Computed values

Ta₂LuYO₈ (P2) by r2SCAN (remark: doubtful: it includes the strain energy of another functional's geometry) => enthalpy of mixing ΔH_mix from the P2/c end members YTaO₄ and LuTaO₄ 4.125 meV per atom